crystal	system	functional	magnetization M [μB/atom]
AlMn2Si	(100) film, about 8 Å thick (on the ordered crystal's own axes)	DFT-LDA	1.09